Crystal	Symmetry	Method	Optical reflectivity R at 450 nm [%]	Optical reflectivity R at 550 nm [%]	Optical reflectivity R at 633 nm [%]	Optical reflectivity R at 650 nm [%]
Sr2AlSn2	Ibam	r²SCAN	49	39	36	37
rhombohedral Ti<sub>2</sub>AlN	R-3m, No. 166	r²SCAN	54	52	48	49
hexagonal Mg<sub>3</sub>Ag<sub>3</sub>Sn	P6<sub>3</sub>/m, No. 176	r²SCAN	75	76	75	75
AuSn	I4/mmm	r²SCAN	84	81	80	81
tetragonal Pt<sub>12</sub>Ga<sub>3</sub>Ge	P4/mmm, No. 123	r²SCAN	64	64	62	62
hexagonal Ti<sub>4</sub>SnC<sub>2</sub>Te	P-6m2, No. 187	r²SCAN	43	46	46	47
Sc3Ru2In3	P-62m	r²SCAN	49	52	59	60
orthorhombic Ca<sub>4</sub>Al<sub>3</sub>Si	Pmm2, No. 25	r²SCAN	43	46	58	56
orthorhombic Sr<sub>2</sub>Ag<sub>3</sub>Ge	Pmm2, No. 25	r²SCAN	54	50	43	43
Ta2Rh5Pt	Pbam	r²SCAN	60	62	59	57
monoclinic Pd<sub>4</sub>BiAs	C2/c, No. 15	r²SCAN	50	53	55	56
tetragonal SrRh<sub>2</sub>GaSn	P4/nmm, No. 129	r²SCAN	55	53	57	58